Calculated properties

## Ni7Ir2Cu2 (#2)
r2SCAN meta-GGA results
N_3d(EF) of Ni in states/(eV·Ni atom): 0.96
N_5d(EF) of Ir in states/(eV·Ir atom): 0.99
N_3d(EF) of Cu in states/(eV·Cu atom): 0.25